Calculated properties

NbPtAuZn (P4mm) by r2SCAN meta-GGA -> shortest Pt–Zn distance 2.67 angstrom, shortest Au–Zn distance 2.77 angstrom, shortest Nb–Pt distance 2.81 angstrom